Simulation summary

With transition-state theory on rev-vdW-DF2//r2SCAN+rVV10, we obtain for bis(cyclopentadienyl)dihydridomolybdenum adsorbed on a full inhibitor layer of (dimethylamino)trimethylsilane (bound by SiMe3(NMe2) + H* → SiC3H9* + C2H7N; 2.8 per nm²) on amorphous SiO₂ surface with an OH density of 4.1 nm⁻² (1.45 nm² supercell, gas pressure 10 Pa) (remark: not checked against measurements; one patch of a glass that a learned potential made; the slab has a lower form; with estimated vibrations) a log10(θ) at adsorption-desorption equilibrium for the intact molecule, 250 °C, reactions ignored of -9.0.
With transition-state theory on optB88-vdW//r2SCAN+rVV10, we obtain for tetrakis(tert-butoxo)hafnium adsorbed on a full inhibitor layer of butanal (bound by butanal → C4H7O* + ½ H2; 3.8 per nm²) on clean (0001) facet of Ru (1.57 nm² supercell, gas pressure 10 Pa) (remark: not checked against measurements; with estimated vibrations) a log10(θ) at adsorption-desorption equilibrium for the intact molecule, 250 °C, reactions ignored of -4.6.
Calculations on HfCl4 adsorbed on a full inhibitor layer of pyrrole (bound by pyrrole → C4H4N* + ½ H2; 4.0 per nm²) on bare Cu(111) (1.48 nm² cell, gas at 10 Pa) with transition-state theory on rev-vdW-DF2//r2SCAN+rVV10 (remark: not checked against measurements; the inhibitors move aside, over an unknown barrier; with estimated vibrations) yield a log10(θ) at adsorption-desorption equilibrium for the intact molecule, 250 °C, reactions ignored of -4.6.
With transition-state theory on HSE06-D3(BJ)//r2SCAN+rVV10, we obtain for GeCl4 adsorbed on Ge(100)-(2×1):H with one H per dimer atom (1.28 nm² supercell, gas pressure 10 Pa) (remark: not checked against measurements) a log10(θ) at adsorption-desorption equilibrium for the intact molecule, 250 °C, reactions ignored of -7.5.
Calculations on MoF6 adsorbed on TiN(111), with a full layer of F in the places of the next N (0.93 nm² cell, gas at 10 Pa) with transition-state theory on rev-vdW-DF2//r2SCAN+rVV10 (remark: not checked against measurements; includes a rearrangement of the surface) yield a log10(θ) at adsorption-desorption equilibrium for the intact molecule, 250 °C, reactions ignored of -0.2.
Calculations on MoCl5 adsorbed on a full inhibitor layer of benzaldehyde (bound by benzaldehyde → C7H5O* + ½ H2; 2.0 per nm²), less one molecule per cell, on clean (110) facet of W (1.48 nm² supercell, gas pressure 10 Pa) with transition-state theory on rev-vdW-DF2//r2SCAN+rVV10 (remark: not checked against measurements; with estimated vibrations) yield a log10(θ) at adsorption-desorption equilibrium for the intact molecule, 400 °C, reactions ignored of 0.0.
With transition-state theory on r2SCAN+rVV10, we obtain for ethanethiol adsorbed on clean (110) facet of Mo (1.12 nm² supercell, gas pressure 10 Pa) a log10(θ) at adsorption-desorption equilibrium for the intact molecule, 250 °C, reactions ignored of 0.0.
With transition-state theory on ωB97M-V//r2SCAN+rVV10, we obtain for HfCl4 adsorbed on a full inhibitor layer of butylphosphonic acid (bound by BuPO3H2 + OH* → PC4H10O3* + H2O; 4.7 per nm²) on amorphous Ta₂O₅ surface with an OH density of 4.7 nm⁻² (1.27 nm² supercell, gas pressure 10 Pa) (remark: not checked against measurements; one patch of a glass that a learned potential made; the slab has a lower form; with estimated vibrations) a log10(θ) at adsorption-desorption equilibrium for the intact molecule, 250 °C, reactions ignored of -8.0.
Calculations on bis(ethylcyclopentadienyl)ruthenium adsorbed on a full inhibitor layer of 1,2,4-triazole (bound by triazole + NH2* → C2H2N3* + NH3; 3.4 per nm²), less one molecule per cell, on a-Si₃N₄ slab terminated by NH₂ (4.3 nm⁻²) and NH (4.3 nm⁻²) (1.16 nm² supercell, gas pressure 10 Pa) with transition-state theory on ωB97M-V//r2SCAN+rVV10 (remark: not checked against measurements; one patch of a glass that a learned potential made; the slab has a lower form; with estimated vibrations) yield a log10(θ) at adsorption-desorption equilibrium for the intact molecule, 250 °C, reactions ignored of -2.5.
With transition-state theory on ωB97M-V//r2SCAN+rVV10, we obtain for MoO2Cl2 adsorbed on a full inhibitor layer of butylphosphonic acid (bound by BuPO3H2 + OH* → PC4H10O3* + H2O; 3.4 per nm²), less one molecule per cell, on amorphous TiO₂ surface with an OH density of 4.1 nm⁻² (1.46 nm² supercell, gas pressure 10 Pa) (remark: not checked against measurements; one patch of a glass that a learned potential made; the reference layer relaxed to a lower form; with estimated vibrations) a log10(θ) at adsorption-desorption equilibrium for the intact molecule, 400 °C, reactions ignored of -7.7.
With transition-state theory on ωB97M-V//r2SCAN+rVV10, we obtain for tetrakis(dimethylamido)hafnium adsorbed on a full inhibitor layer of ethanol (bound by EtOH + OH* → C2H5O* + H2O; 5.9 per nm²), less one molecule per cell, on amorphous HfO₂ surface with an OH density of 6.7 nm⁻² (1.19 nm² supercell, gas pressure 10 Pa) (remark: not checked against measurements; one patch of a glass that a learned potential made; with estimated vibrations) a log10(θ) at adsorption-desorption equilibrium for the intact molecule, 250 °C, reactions ignored of -6.8.
With transition-state theory on r2SCAN+rVV10, we obtain for tricarbonyl(trimethylenemethane)ruthenium adsorbed on a full inhibitor layer of butylphosphonic acid (bound by BuPO3H2 + OH* → PC4H10O3* + H2O; 1.4 per nm²) on a-WO₃ surface (4.1 OH nm⁻²) representing the native oxide of tungsten (1.46 nm² supercell, gas pressure 10 Pa) (remark: not checked against measurements; one patch of a glass that a learned potential made; with estimated vibrations) a log10(θ) at adsorption-desorption equilibrium for the intact molecule, 250 °C, reactions ignored of -7.3.
With transition-state theory on HSE06-D3(BJ)//r2SCAN+rVV10, we obtain for isopropoxodimethylaluminium adsorbed on a full inhibitor layer of bis(dimethylamino)dimethylsilane (bound by SiMe2(NMe2)2 + H* → SiC4H12N* + C2H7N; 1.8 per nm²), less one molecule per cell, on amorphous Al2O3 with 7.2 OH per nm² (1.11 nm² cell, gas at 10 Pa) (remark: not checked against measurements; one patch of a glass that a learned potential made; the slab has a lower form; with estimated vibrations) a log10(θ) at adsorption-desorption equilibrium for the intact molecule, 250 °C, reactions ignored of 0.0.
Calculations on HfCl4 adsorbed on bare NiAl(110) slab (0.92 nm² supercell, gas pressure 10 Pa) with transition-state theory on rev-vdW-DF2//r2SCAN+rVV10 (remark: not checked against measurements) yield a log10(θ) at adsorption-desorption equilibrium for the intact molecule, 250 °C, reactions ignored of -0.6.
With transition-state theory on ωB97M-V//r2SCAN+rVV10, we obtain for tricarbonyl(1,3-cyclohexadiene)ruthenium adsorbed on Si(100)-(2×1):H with one H per dimer atom (1.18 nm² supercell, gas pressure 10 Pa) (remark: not checked against measurements) a log10(θ) at adsorption-desorption equilibrium for the intact molecule, 250 °C, reactions ignored of -9.0.
With transition-state theory on rev-vdW-DF2//r2SCAN+rVV10, we obtain for tricarbonyl(trimethylenemethane)ruthenium adsorbed on a full inhibitor layer of (dimethylamino)trimethylsilane (bound by SiMe3(NMe2) + H* → SiC3H9* + C2H7N; 2.7 per nm²), less one molecule per cell, on amorphous MoO₃ surface bearing 4.1 OH groups per square nanometer, a model of the native oxide on Mo metal (1.46 nm² supercell, gas pressure 10 Pa) (remark: not checked against measurements; a structure isn't fully relaxed; one patch of a glass that a learned potential made; with estimated vibrations) a log10(θ) at adsorption-desorption equilibrium for the intact molecule, 250 °C, reactions ignored of -7.3.
With transition-state theory on r2SCAN+rVV10, we obtain for bis(ethylcyclopentadienyl)ruthenium adsorbed on a full inhibitor layer of bis(dimethylamino)dimethylsilane (bound by SiMe2(NMe2)2 + H* → SiC4H12N* + C2H7N; 1.4 per nm²), less one molecule per cell, on native copper oxide modeled as Cu₂O(100) with 5.6 bridging OH nm⁻² (1.43 nm² supercell, gas pressure 10 Pa) (remark: not checked against measurements; with estimated vibrations) a log10(θ) at adsorption-desorption equilibrium for the intact molecule, 250 °C, reactions ignored of -2.9.